First-principles data

tetragonal Tl2BeGeTe4 (space group I-42m, No. 121), aluminum-for-beryllium substitution, 1 in 4 by DFT (r2SCAN) → lattice constant a 8.587 Å, lattice constant c 6.712 Å, mean distance from the doped site to its 4 nearest neighbours 2.646 Å, change in volume per atom 1.266 %
delafossite CoPdO2 by DFT (r2SCAN) → lattice constant a 2.826 Å, lattice constant c 17.75 Å; vs measured: a = 2.83, c = 17.743 Å (delafossite)
orthorhombic Tl4Br3At (space group Cmmm, No. 65), lead-for-thallium substitution (next to 2 At and 4 Br), 1 in 16 by DFT (r2SCAN) → lattice constant a 9.700 Å, lattice constant b 13.60 Å, lattice constant c 4.754 Å, mean distance from the doped site to its 6 nearest neighbours 3.187 Å, change in volume per atom -0.802 %
tetragonal Li2K2SeTe (space group P4mm, No. 99) by hybrid DFT (HSE06) → lattice constant a 4.661 Å, lattice constant c 7.507 Å
tetragonal Al2GeTe (space group I-42d, No. 122), selenium-for-tellurium substitution, 1 in 10 by DFT (r2SCAN) → lattice constant a 5.955 Å, lattice constant c 11.93 Å, mean distance from the doped site to its 4 nearest neighbours 2.600 Å, change in volume per atom -1.181 %
AlB2-type titanium diboride, lead-for-titanium substitution, 25% Pb by DFT (r2SCAN) → lattice constant a 3.050 Å, lattice constant c 3.590 Å, mean distance from the doped site to its 12 nearest neighbours 2.549 Å, change in volume per atom 13.33 %
monoclinic cobalt hafnium germanide Co2Hf3Ge4 (space group C2/m, No. 12), silicon-for-germanium substitution (3-fold site), 1 in 16 by DFT (r2SCAN) (remark: doubtful: the cells may be in different spin or electronic states, so their differences needn't come from the stated change) → lattice constant a 9.929 Å, lattice constant b 4.014 Å, lattice constant c 7.624 Å, mean distance from the doped site to its 3 nearest neighbours 2.259 Å, change in volume per atom 0.029 %
orthorhombic strontium gadolinium oxide Sr2GdO4 (space group Pbam, No. 55) by DFT (PBEsol) → lattice constant a 6.122 Å, lattice constant b 10.05 Å, lattice constant c 3.566 Å, density 6.002 g/cm³, mean distance to the nearest neighbour 2.297 Å, shortest distance between two atoms 2.170 Å
triclinic Sn2Pb4S3Se3 (space group P1, No. 1), gallium-for-lead substitution (site 4 of 4), 1 in 8 by DFT (PBEsol) → lattice constant a 4.138 Å, lattice constant b 7.238 Å, lattice constant c 11.11 Å, mean distance from the doped site to its 6 nearest neighbours 2.885 Å, change in volume per atom -2.751 %
tetragonal Zn4S2SeTe (space group P-4m2, No. 115) by hybrid DFT (HSE06) → lattice constant a 4.022 Å, lattice constant c 11.30 Å
Al8C3N4 (space group R-3m), Cl substituting for C (4-fold site), 1 in 12 by DFT (r2SCAN) → lattice constant a 3.237 Å, lattice constant c 55.23 Å, mean distance from the doped site to its 4 nearest neighbours 2.303 Å, change in volume per atom 1.245 %
cubic Mn-Co-Al compound Mn2CoAl (space group F-43m, No. 216), hafnium-for-manganese substitution (next to 4 Co and 4 Mn), 1 in 16 by DFT (r2SCAN) → lattice constant a 5.953 Å, mean distance from the doped site to its 8 nearest neighbours 2.623 Å, change in volume per atom 2.400 %
hexagonal titanium gallium nitride Ti2GaN (space group P6_3/mmc, No. 194), molybdenum-for-titanium substitution, 1 in 16 by DFT (r2SCAN) → lattice constant a 2.992 Å, lattice constant c 13.29 Å, mean distance from the doped site to its 3 nearest neighbours 2.160 Å, change in volume per atom -0.185 %
rutile SnO2 (space group P42/mnm), Ta substituting for Sn, 1 in 8 by DFT (r2SCAN) → lattice constant a 4.772 Å, lattice constant c 3.219 Å, mean distance from the doped site to its 6 nearest neighbours 2.014 Å, change in volume per atom 1.079 %
niobium by DFT (PBEsol) → lattice constant a 3.273 Å; vs measured: a = 3.307 Å (bcc)
monoclinic sodium copper manganese selenide NaCuMnSe2 (space group Cm, No. 8), lead-for-copper substitution, 1 in 6 by DFT (r2SCAN) → lattice constant a 7.100 Å, lattice constant b 4.229 Å, lattice constant c 7.289 Å, mean distance from the doped site to its 7 nearest neighbours 3.031 Å, change in volume per atom 5.373 %
cubic perovskite potassium tantalate, palladium-for-tantalum substitution, 1 in 7 by DFT (r2SCAN) → lattice constant a 3.988 Å, mean distance from the doped site to its 6 nearest neighbours 2.008 Å, change in volume per atom -0.602 %
hexagonal silver copper oxide AgCuO2 (space group P6_3/mmc, No. 194) by DFT (r2SCAN) → lattice constant a 2.961 Å, lattice constant c 12.31 Å
312 MAX phase Hf3C2Sn, cadmium-for-tin substitution, 1 in 6 by DFT (r2SCAN) → lattice constant a 3.322 Å, lattice constant c 19.77 Å, mean distance from the doped site to its 12 nearest neighbours 3.207 Å, change in volume per atom 0.199 %
rhombohedral rubidium tungsten chloride RbWCl6 (space group R-3m, No. 166) by DFT (r2SCAN) → lattice constant a 9.551 Å, lattice constant c 8.605 Å, density 3.532 g/cm³, mean distance to the nearest neighbour 2.477 Å, shortest distance between two atoms 2.329 Å
orthorhombic Si4Ge3Sn (space group Pmm2, No. 25), phosphorus-for-silicon substitution (next to 4 Ge), under +4.5% of biaxial strain in the (010) plane ({110} on the underlying cubic axes), 6.25% P by DFT (PBEsol) → lattice constant a 4.187 Å, lattice constant b 7.845 Å, lattice constant c 5.907 Å, mean distance from the doped site to its 4 nearest neighbours 2.507 Å, change in volume per atom -0.313 %
Zr3TiWSi3 (space group P-6c2), Sc substituting for Ti, 1 in 4 by DFT (r2SCAN) → lattice constant a 7.773 Å, lattice constant c 5.311 Å, mean distance from the doped site to its 8 nearest neighbours 2.759 Å, change in volume per atom 0.984 %
trigonal titanium oxide Ti6O (space group P-31c, No. 163), carbon-for-oxygen substitution, 1 in 6 by DFT (r2SCAN) → lattice constant a 5.109 Å, lattice constant c 9.483 Å, mean distance from the doped site to its 6 nearest neighbours 2.098 Å, change in volume per atom 0.590 %
Ta2VFe3 (space group R-3m), Zr substituting for V, 1 in 4 by DFT (r2SCAN) (remark: doubtful) → lattice constant a 4.944 Å, lattice constant c 12.03 Å, mean distance from the doped site to its 6 nearest neighbours 2.533 Å, change in volume per atom 2.754 %
monoclinic Mn-Fe-Pt-Ni compound Mn2Fe2PtNi11 (space group P2/m, No. 10), cobalt-for-iron substitution, 1 in 4 by DFT (PBEsol) → lattice constant a 5.009 Å, lattice constant b 3.530 Å, lattice constant c 10.01 Å, mean distance from the doped site to its 12 nearest neighbours 2.498 Å, change in volume per atom -0.157 %
rhombohedral potassium rhenium fluoride KReF6 (space group R-3m, No. 166) by DFT (r2SCAN) → lattice constant a 7.521 Å, lattice constant c 7.354 Å, density 4.692 g/cm³, mean distance to the nearest neighbour 2.016 Å, mean distance from Re to its 6 nearest neighbours 1.904 Å
rhombohedral Ga2In5P6As (space group R3m, No. 160), aluminum-for-gallium substitution (next to 4 P), 1 in 6 by DFT (r2SCAN) → lattice constant a 4.104 Å, lattice constant c 70.66 Å, mean distance from the doped site to its 4 nearest neighbours 2.440 Å, change in volume per atom 0.005 %
monoclinic hafnium tantalum tin selenide HfTa2SnSe8 (space group P2/m, No. 10) by r²SCAN+D3(BJ) → lattice constant a 8.921 Å, lattice constant b 3.648 Å, lattice constant c 9.109 Å
cubic Er-Au-Cu compound ErAuCu4 (space group F-43m, No. 216) by DFT (PBEsol) → lattice constant a 7.004 Å; vs measured: a = 7.079 Å (AuBe5 type, 298 K, annealed at 500 C, value read from a graph, X-ray powder diffraction)
CaCu5-type LaNi5 (space group P6/mmm), Zn substituting for Ni (6-fold site), 6.67% Zn by DFT (PBEsol) → lattice constant a 4.946 Å, lattice constant c 3.923 Å, mean distance from the doped site to its 6 nearest neighbours 2.454 Å, change in volume per atom 1.377 %
monoclinic Fe-Pd-Cu compound FePd8Cu2 (space group C2/m, No. 12) by DFT (r2SCAN) → lattice constant a 13.70 Å, lattice constant b 3.898 Å, lattice constant c 6.084 Å, density 11.01 g/cm³, mean distance to the nearest neighbour 2.659 Å, β of the conventional cell 106.3 °
Zr2Nb3Fe (space group R-3m), Ru substituting for Fe, 1 in 4 by DFT (r2SCAN) → lattice constant a 5.599 Å, lattice constant c 12.44 Å, mean distance from the doped site to its 6 nearest neighbours 2.697 Å, change in volume per atom 0.881 %